First-principles data

Q: What does HSE06-D3(BJ)//r2SCAN+rVV10 with a ωB97M-V cluster correction give for the etch step (*O)3Si(OH) + HF(g) + NH3(g) → (*O)3SiF + H2O(g) + NH3(g) (HF replacing OH, with NH3 as the proton's relay) on α-quartz SiO2(10-10) with a vicinal silanol density of 7.6 nm⁻² (in-plane cell area of 1.31 nm²) (remark: not checked against measurements; a proton is already shared or passed in the adsorbed state)?
A: The simultaneous adsorption energy of both reactant molecules (below zero when bound) is -1.62 eV.

Task: estimate the HISS result for interstitial fluorine in amorphous gallium zinc oxide (Ga:Zn = 1:2) (site where it relaxes to a fluoride ion in the -1 charge state, d(F–Zn) = 2.00, 2.15, 2.24 Å, EF = EC, μ_F = ½E(F2)) (remark: a learned potential made the glass; not checked against measurements; one site in one model).
Answer: formation energy in charge state -1 -4.57 eV

Task: estimate the r2SCAN+rVV10 result for a freestanding ZrO2 membrane with (101) faces and 6 cation layers, derived from the tetragonal P42/nmc polymorph (indexed on a 3.6 × 3.6 × 5.2 Å cell, with 2 H2O taken up on each face, doped with 1 La for Zr and 1 interstitial H per 45 Å² cell, dopants in the middle layers) (remark: not checked against measurements).
Answer: E_sol (from H2O and hexagonal La2O3, releasing m-ZrO2) 0.137 eV per La

Task: estimate the RPBE//r2SCAN+rVV10 result for the etch step SF6(g) → 2 F (each on 1 Si) + SF4 (on 1 Ge), where the SF4 is held only through its F, with no bond from its S to the surface (SF6 breaking its S-F bond) on Si0.5Ge0.5(100) p(2×2), clean, with buckled (asymmetric) dimers (in-plane cell area of 1.22 nm²) (remark: not checked against measurements; one random arrangement of the alloy).
Answer: E_ads = E(surface + reactant) − E(surface) − E(reactant) 0.16 eV and energy of the product state with respect to the non-interacting reactants -4.20 eV

Q: What does HSE06 give for Ga on As's site next to N on As's site in zinc-blende GaAs [F-43m] (charge +1, spin 1/2, about C1 symmetry, nucleus: As with 4 Ga at 2.44 to 2.47 Å, 4.16 Å from the atom with the most spin) (remark: the isotropic part lacks core polarization; in a test radical the isotropic part was over 25% off the all-electron value)?
A: The arsenic-75 hyperfine tensor eigenvalue with the smallest absolute value is -0.49 MHz, the ⁷⁵As hyperfine principal component A2 (ordered by magnitude) is -3.72 MHz and the ⁷⁵As A-tensor principal value A3 (ordered by increasing magnitude) is 50.7 MHz.

Task: estimate the HISS result for a Ti–N defect pair (Ti(Hf)–N(i)) in monoclinic hafnium(IV) oxide [P2_1/c] (net magnetization 0 μB (q = -1), 1 μB (q = -2), metastable geometry for q = -1) (remark: one charge is never the lowest (negative U); the host also self-traps holes; such values missed their lab check).
Answer: spectral width of the emission at T = 0 K (h⁺ capture, initial q = -2) 0.56 eV

Q: What does G0W0 from r2SCAN + r2SCAN relaxation energies give for Au on Si's site in HfSiO4 [I41/amd] (remark: spin-orbit coupling matters here, and is left out; less sure for a partly filled d or f shell; the host's gap may be too narrow; not converged with the cell's size; not checked against measurements)?
A: The (+/0) level relative to the valence band maximum is 1.59 eV, the (0/-) level relative to the valence band maximum is 2.49 eV, the (-/2-) level relative to the valence band maximum is 3.86 eV and the (2-/3-) level relative to the valence band maximum is 4.57 eV.

Q: What does HSE06 ΔSCF on r2SCAN+rVV10 geometries give for a C atom (in C5H2F6O2; bonded to 3 F and C; one of 2 alike) of reacted hexafluoroacetylacetone (enol) (inserted into a surface Si-Si bond) on Si(100)-2×1 surface saturated with H–Si–Si–NH2 dimers, all oriented the same way within a row (adsorbed at an areal density of 0.85/nm²) (remark: not checked against measurements; other products may be lower; less sure, as electrons probably drifted into a level that the hole pulls down)?
A: The core-level C 1s binding-energy shift relative to C bonded to 3 F and C in gaseous Hhfac, a mean over 2 such atoms is -2.12 eV.

Task: estimate the RPBE//rev-vdW-DF2 result for Cu(CH3C(CH2)CH3) adsorbed on Al/Cu-terminated θ-CuAl2(101) (remark: the same calculation in rev-vdW-DF2 missed its lab check).
Answer: ΔEf (vs. Cu(s), CH4(g), H2(g)) 3.61 eV

Q: What does r²SCAN give for tetragonal (P42/nmc) Hf0.5Zr0.5O2 with Ca on 6.25% of the cation sites and compensating vacancies on 3.12% of the O sites (clamped to the polar phase's (001) plane at 0% biaxial strain, in its own lowest orientation, one quasi-random Hf15Zr15Ca2O62 cell) (remark: the same calculation in r2SCAN+rVV10 missed its lab check; the tetragonal cell is distorted, and is tetragonal only on average)?
A: The energy difference from the polar Pca2_1 film, E − E_film(Pca2_1) is -2.0 meV per formula unit.

Task: estimate the optB88-vdW//rev-vdW-DF2 result for SiH2I on IrSi(011) (axes b < a < c), Si termination, precovered with 8.3 I per nm² (A = 1.57 nm²) (remark: the same calculation in rev-vdW-DF2 missed its lab check on clean surfaces; the layer rearranges into a higher form than its reference, and a lower one may exist; an adsorbed state may be short-lived).
Answer: ΔEf (vs. SiH4(g), HI(g), H2(g)) -0.45 eV and ΔΔE_ads vs. clean surface (positive = weaker binding) 2.00 eV

Q: What does ωB97M-V/SMD//B3LYP-D4 with no outer waters give for the aqueous equilibrium [Pt(C2H4NO2)(H2O)2]⁺ + C2H4NO2⁻ ⇌ [Pt(C2H4NO2)2] + 2 H2O (ligand, in any protonation state: glycinate) (remark: this method missed its lab check; the method's mean absolute error on like measurements is 9.3 log units)?
A: The log stability constant (log₁₀ K) at 25 °C is 23.9 and the standard-state reaction Gibbs free energy (25 °C) is -136.7 kJ/mol.